First-principles data

Q: What does PBEsol on HSE06 geometries give for the F_O–F_O complex in monoclinic HfO2 in P2_1/c, no. 14 (charge -1, spin 1/2, on the O site with 3 Hf at a mean 2.08 Å and the O site with 3 Hf at a mean 2.08 Å, about C1 symmetry, nucleus: Hf with 6 O at 2.03 to 2.34 Å, 3.08 Å from the atom with the most spin) (remark: hardly checked against measurements for such a metal; the orbital term is left out, and may be large; the isotropic part lacks core polarization)?
A: The isotropic hyperfine coupling constant of ¹⁷⁷Hf is 5.82 MHz and the axial part (A∥ − A_iso)/2 of the ¹⁷⁷Hf hyperfine tensor is 4.33 MHz.